a free-standing (10-10) film of 3 cation layers cut from hexagonal (P-3m1) La2O3, indexed on a 3.9 × 3.9 × 6.1 Å cell, bare | r²SCAN+rVV10 (remark: not checked against measurements) | tensile (+) or compressive (−) surface stress along the cell's 3.93 Å axis 3.14 N/m | surface stress perpendicular to the 3.93 Å cell edge (tensile positive) -1.09 N/m | magnitude of the surface stress f$_{xy}$ (x along the 3.93 Å cell edge) 0.37 N/m